Simulation summary

v2-sregTM predicts that a sheet of ZrSn3Se8 has a theoretical lowest direct band-gap energy E_dir of 0.851 eV.
DFT-r2SCAN gives Co2PtPd (P4/mmm) (AFM, alternating (100) planes) a DOS within ~0.4 eV of E_F of 0.747 states/eV per atom and a largest local magnetic moment (spin contribution) of 2.193 μ_B.
DFT (LDA) predicts that MnPd2Ga (I4/mmm) has a DOS within ~0.2 eV of E_F of 0.394 states/eV per atom, a mean Fermi speed of 4.486 10⁵ m/s, a spin polarisation of the electronic states near the Fermi level of -22.97 %, a largest local magnetic moment (spin contribution) of 3.414 μ_B, a magnetocrystalline anisotropy per atom (positive favours an easy axis over an easy plane) of -0.164 meV atom⁻¹ and a volumetric magnetocrystalline anisotropy K_mc (positive for easy axis, negative for easy plane) of -1.931 MJ/m³.
DFT-HSE06 gives BaFeRhO6 (P312) (pressurized to 1.5 GPa) (remark: doubtful) a largest local magnetic moment (spin contribution) of 2.712 μ_B.
DFT-r2SCAN predicts that ordered Na0.5Li0.5VS2 (P-3m1) has a C13 of 33.37 GPa, a C33 of 154.5 GPa, a C44 of 50.19 GPa, a ν (Hill average) of 0.211, a longitudinal acoustic velocity (polycrystalline average) of 6.801 km s⁻¹ and a speed of sound (shear waves, polycrystal) of 4.116 km s⁻¹.
PBEsol+DMFT predicts that RuGaCl6 (R-3) (-3% biaxial strain in the (0001) plane) has a largest persistent d-electron local moment in the paramagnet of 0.888 μ_B and a largest instantaneous d-shell magnetic moment of 1.459 μ_B.
WC gives Ca2MgTe3 (Immm) a theoretical lowest direct band-gap energy E_dir of 1.944 eV.
DFT-r2SCAN gives ScCuPb (P-62m) (+0.8% biaxial strain in the (10-10) plane) a mean atomic volume of 20 Å³ per atom.
DFT-r2SCAN gives MgPb4S3Se2 (I4/mmm) a formation energy per atom of -0.8 eV/atom.
SevenNet-l3i5 (machine-learned potential) gives Cr3Mo5 (Im-3m) a frequency of the lowest Γ-point optical mode (negative values denote imaginary frequencies) of 60.34 cm⁻¹.
DFT-PBEsol predicts that Mo5Re (C2/m) has a mean atomic volume of 15 Å³ per atom.
BEEF-vdW gives PdZn4 (Immm) a mean atomic volume of 15 Å³ per atom.